Computed values

| Compound | Space group | Case | Method | Remark | Result |
|---|---|---|---|---|---|
| TaCu | Pm-3m | - | WC | doubtful | Fermi-surface average of vF 3.455 10⁵ m/s |
| AgInSeTe | R3m | - | WC | doubtful | Fermi-surface average of vF 3.225 10⁵ m/s |
| Pd3Cd | Pm-3m | at the lattice parameters of Pd3In | r²SCAN-L | doubtful | Fermi-surface average of vF 3.140 10⁵ m/s |
| bcc metallic rhodium | - | - | DFT (LDA) | - | Fermi-surface average of vF 3.183 10⁵ m/s; spin polarization near the Fermi level -23.69 % |
| ZnIr2Ge | Fm-3m | - | DFT (r2SCAN) | doubtful | Fermi-surface average of vF 3.669 10⁵ m/s |
| B2 iron monosilicide | - | under uniaxial strain of -1.5% in the [001] direction | N12 | doubtful | Fermi-surface average of vF 1.792 10⁵ m/s |
| HfZr2In | P4/mmm | - | DFT (LDA) | doubtful | Fermi-surface average of vF 3.355 10⁵ m/s |
| MgGa2 | I4/mmm | - | SCAN | doubtful | Fermi-surface average of vF 11.46 10⁵ m/s |
| HfN (hafnium(III) nitride) | P63/mmc | uniaxial strain ∥ [0001]: -2.25%, transverse dimensions constant | r²SCAN+rVV10 | doubtful | Fermi-surface average of vF 5.247 10⁵ m/s |
| Sr2CoGe | R3m | under uniaxial strain of +1% in the [0001] direction | DFT-PBEsol | doubtful | Fermi-surface average of vF 2.621 10⁵ m/s |
| AuInSTe | R3m | - | rSCAN | doubtful | Fermi-surface average of vF 3.836 10⁵ m/s |
| RbPrSe2 | R-3m | - | mBEEF | - | Fermi-surface average of vF 0.466 10⁵ m/s; spin polarization near the Fermi level 100 %; max. atomic spin moment ms 1.954 Bohr magnetons |
| W3Al | P4/mmm | - | r²SCAN-L | doubtful | Fermi-surface average of vF 3.836 10⁵ m/s |
| La2CoAg | R-3m | - | DFT (r2SCAN) | doubtful | Fermi-surface average of vF 3.701 10⁵ m/s |
| Au3Sn | Fm-3m | - | HSEsol | doubtful | Fermi-surface average of vF 11.87 10⁵ m/s |
| WAgCoCu | F-43m | - | DFT (LDA) | - | Fermi-surface average of vF 1.955 10⁵ m/s; spin polarization near the Fermi level -32.69 % |
| V2C (vanadium hemicarbide) | P-3m1 | - | OFR2 | doubtful | Fermi-surface average of vF 2.200 10⁵ m/s |
| Ni3Fe | I4/mmm | at the lattice parameters of Ni3Al | DFT-PBEsol | - | Fermi-surface average of vF 2.407 10⁵ m/s; spin polarization near the Fermi level -67.38 %; G_Hill 91.07 GPa; aggregate Young's modulus Y (VRH) 235.7 GPa; stiffness matrix element C11 271.9 GPa; stiffness matrix element C12 117.5 GPa |
| BaAu2 | P6/mmm | - | DFT (r2SCAN) | doubtful | Fermi-surface average of vF 7.197 10⁵ m/s |
| hcp Cd | P63/mmc | at 3 GPa | DFT (r2SCAN) | doubtful | Fermi-surface average of vF 12.70 10⁵ m/s |
| Ti2MoPt | P4/mmm | - | MS1 | doubtful | Fermi-surface average of vF 3.215 10⁵ m/s |
| AgCu | P4/mmm | -1% uniaxial strain along [100] | AM05 | doubtful | Fermi-surface average of vF 11.57 10⁵ m/s |
| L12 AuCu3 | Pm-3m | - | WC | doubtful | Fermi-surface average of vF 8.606 10⁵ m/s |
| NiAs-type scandium monotelluride | - | - | DFT-PBEsol | doubtful | Fermi-surface average of vF 3.149 10⁵ m/s |
| VRh3 | Pm-3m | ε_biax = +0.8% in the (001) plane | hybrid DFT (HSE06) | - | Fermi-surface average of vF 7.327 10⁵ m/s |
| InBi2 | P6/mmm | +0.8% uniaxial strain along [1-100] | DFT-PBEsol | doubtful | Fermi-surface average of vF 10.36 10⁵ m/s |
| L12 Pt3Ag | - | uniaxial strain ∥ [110]: +1%, transverse dimensions constant | SCAN | - | Fermi-surface average of vF 4.139 10⁵ m/s |
| HgSbAs | P3m1 | - | HSE06+D3(BJ) | doubtful | Fermi-surface average of vF 9.580 10⁵ m/s |
| Ag2Se (disilver selenide) | P-3m1 | - | DFT (LDA) | doubtful | Fermi-surface average of vF 4.328 10⁵ m/s |
| MoIr2 | P6/mmm | at the lattice parameters of MoNi2 | hybrid DFT (HSE06) | doubtful | Fermi-surface average of vF 9.024 10⁵ m/s |
| ZnNiN | P4/mmm | at the lattice parameters of MgNiN | WC | - | Fermi-surface average of vF 2.753 10⁵ m/s; max. atomic spin moment ms 0.000 Bohr magnetons |
| Cu2SnSb | P-6m2 | - | AM05 | doubtful | Fermi-surface average of vF 8.533 10⁵ m/s |